Calculated properties

Crystal, Space group, System, Method, Mean distance to the nearest neighbour [Å], Distance between the film's outermost nuclei [Å], Shortest distance between two atoms [Å]
ZnCdMg2S4, "P3m1, no. 156", "(11-20) slab, thickness t = 8.1 Å", PBE, 2.383, 6.748, 2.263